SnAg2Ba (space group #166) by HSE06 hybrid DFT -> lowest optical phonon frequency at Γ (imaginary shown as negative) 32.74 cm-1
InCuNiHf (space group #216) by PET-OMat-S (machine-learned potential) -> lowest optical phonon frequency at Γ (imaginary shown as negative) 125.5 cm-1
ZnCd4SSe4 (space group #160) by Stillinger-Weber (force field) -> lowest optical phonon frequency at Γ (imaginary shown as negative) 40.40 cm-1
SnGeSi6 (space group Pm) by r2SCAN meta-GGA -> lowest optical phonon frequency at Γ (imaginary shown as negative) 54.23 cm-1
LaO2 (space group #71) by r2SCAN meta-GGA -> lowest optical phonon frequency at Γ (imaginary shown as negative) 116.2 cm-1, average κ_L at 300 K 9.224 W/(m K), Tr(κ_L)/3 at 300 K with zero isotopic mass variance 9.231 W/(m K)
ferroelectric LiNbO3 (space group R3c), -1% biaxial strain in the (11-20) plane by r2SCAN meta-GGA -> lowest optical phonon frequency at Γ (imaginary shown as negative) 156.3 cm-1
Pb5Te3SSe (space group #8) by GGA-PBEsol -> lowest optical phonon frequency at Γ (imaginary shown as negative) 31.70 cm-1
PbSiO3 (space group #221) by GGA-PBEsol -> lowest optical phonon frequency at Γ (imaginary shown as negative) 133.8 cm-1
MgAlIn2 (space group I-4m2), -1.5% biaxial strain in the (001) plane by MACE-MPA-0 (machine-learned potential) -> lowest optical phonon frequency at Γ (imaginary shown as negative) 71.73 cm-1
CsGeSb (space group P3m1) by BEEF-vdW -> lowest optical phonon frequency at Γ (imaginary shown as negative) 53.75 cm-1
CaBiAsO6 (space group P312), -0.5% biaxial strain in the (11-20) plane by GGA-PBEsol -> lowest optical phonon frequency at Γ (imaginary shown as negative) 101.5 cm-1, average ε_∞ 4.375, n_∞ (orientational average) 2.092
Cd2Cu2Ba2S5 (space group #12), +1% uniaxial strain parallel to [001] by r2SCAN meta-GGA -> lowest optical phonon frequency at Γ (imaginary shown as negative) 40.44 cm-1, average ε_∞ 6.176, n_∞ (orientational average) 2.485